DFT results

Crystal  Case  Method  Remark  log10 of the site-normalised net rate (s⁻¹) at 150 °C, parallel reactions not considered  log10 of the site-normalised net rate (s⁻¹) at 250 °C, parallel reactions not considered  log10 of the site-normalised net rate (s⁻¹) at 350 °C, parallel reactions not considered
bare TiN(100)  reaction [CHO2]* + Ru(EtCp)2 → EtCp* + [CHO2]Ru(EtCp)* (Ru(EtCp)2 = bis(ethylcyclopentadienyl)ruthenium) at a full inhibitor layer of HCOOH (bound by HCOOH → CHO2* + ½ H2; 5.6 per nm²), 1.78 nm² cell, gas at 10 Pa  transition-state theory on rev-vdW-DF2//r2SCAN+rVV10  not checked against measurements; from a constrained structure, not a true saddle; the final products' energy is unknown; with estimated vibrations  -38.8  -31.6  -26.6
β-Si3N4(0001) with 6.0 OH and 6.0 NH per nm²  reaction O-[C3H9Si]* + Hf(NMe2)4 → O-Hf(NMe2)3* + [C3H9Si]NMe2 (Hf(NMe2)4 = tetrakis(dimethylamido)hafnium) at a full inhibitor layer of (dimethylamino)trimethylsilane (bound by SiMe3(NMe2) + H* → SiC3H9* + C2H7N; 2.0 per nm²), less one molecule per cell,, 1.50 nm² cell, gas at 10 Pa  transition-state theory on HSE06-D3(BJ)//r2SCAN+rVV10  not checked against measurements; an unconfirmed saddle; the separated products may be too high; the slab has a lower form; with estimated vibrations  -19.0  -15.7  -13.6
amorphous SiO2 with 4.1 OH/nm²  reaction [C4H12NSi]* + Ru(dmbd)(CO)3 → [C4H12NSi]Ru(dmbd)(CO)2* + CO (Ru(dmbd)(CO)3 = tricarbonyl(2,3-dimethylbutadiene)ruthenium) at a full inhibitor layer of bis(dimethylamino)dimethylsilane (bound by SiMe2(NMe2)2 + H* → SiC4H12N* + C2H7N; 2.1 per nm²), less one molecule per cell,, supercell area 1.45 nm², p_gas = 10 Pa  transition-state theory on r2SCAN+rVV10  not checked against measurements; a higher saddle may lie on the way; an unconfirmed saddle; one patch of a glass that a learned potential made; the reference layer relaxed to a lower form; the slab has a lower form; with estimated vibrations  -19.5  -16.5  -14.4
pristine Cu(111)  reaction [C6H4N3]* + Ru(tmm)(CO)3 → [C6H4N3]Ru(tmm)(CO)2* + CO (Ru(tmm)(CO)3 = tricarbonyl(trimethylenemethane)ruthenium) at a full inhibitor layer of benzotriazole (bound by benzotriazole → C6H4N3* + ½ H2; 4.7 per nm²), supercell area 1.48 nm², p_gas = 10 Pa  transition-state theory on optB88-vdW//r2SCAN+rVV10  not checked against measurements; from a constrained structure, not a true saddle; the final products' energy is unknown; with estimated vibrations  -42.5  -34.5  -29.0